ZrAgBi in P4/nmm | rev-vdW-DF2 | magnetization M: 0.0 μB per atom
NbVO₅ in P4/n | r2SCAN+U | magnetization M: 0.0 μB per atom
tetraphosphorus triselenide in Pnma | r2SCAN+rVV10 | magnetization M: 0.0 μB per atom
WReB₄ in Pmma | r2SCAN | magnetization M: 0.0 μB per atom
PbBi₆S₄ in R3̄m | r2SCAN | magnetization M: 0.0 μB per atom
rippite (KNbSi₂O₇) | r2SCAN | magnetization M: 0.0 μB per atom
La3Y5Pd4 in P4/mmm | r2SCAN | magnetization M: 0.0 μB per atom
LiTaFeGe in F4̄3m | r2SCAN+rVV10 | magnetization M: 0.0 μB per atom
Ti₃GeO₈ in P4̄m2 | r2SCAN+U | magnetization M: 0.0 μB per atom
BaSe2 in I4/mcm | r2SCAN+rVV10 | magnetization M: 0.0 μB per atom
In₂Ga₃O₆N in P3m1 | r2SCAN | magnetization M: 0.0 μB per atom
Ga₃P₄H₃ in Cmc2₁ | HSEsol | magnetization M: 0.0 μB per atom
Zr₅NbN₅H₂ in P6₃mc | r2SCAN | magnetization M: 0.0 μB per atom
NdCrB₄ in Cmmm | r2SCAN (remark: 4f moments left out) | magnetization M: 0.0 μB per atom
hieratite (potassium fluorosilicate) | r2SCAN | magnetization M: 0.0 μB per atom
hafnium monocarbide in P6₃/mmc | r2SCAN | magnetization M: 0.0 μB per atom